DFT results

When La3Zn2 (I4/mmm) is calculated with DFT (r2SCAN), the density of states within about 0.4 eV of the Fermi level is 0.984 states/eV per atom.
We ran DFT (LDA) on the (11-20) surface plane of PbSnSSe (R3m) (thickness t = 4.2 Å) (remark: doubtful: it includes the strain energy of another functional's geometry) and found that its surface energy is 0.39 J/m2.
We ran DFT (r2SCAN) on a lead substitutional on tin (Pb_Sn) (site 3 of 3) in Ca2Ag3AlSn4 (C222) (substitution level 1/12) and found that its density of states within about 0.4 eV of the Fermi level is 0.209 states/eV per atom.
We ran SevenNet-l3i5 (machine-learned potential) on RhNi5Cu6 (P2/m) and found that its shear modulus (Hill average) is 52.60 GPa, its Young's modulus (Hill average) is 142.2 GPa, its Poisson's ratio (Hill average) is 0.351, its longitudinal speed of sound in a polycrystal is 4.967 km/s, its transverse speed of sound in a polycrystal is 2.377 km/s and its elastic Debye temperature is 352.0 K.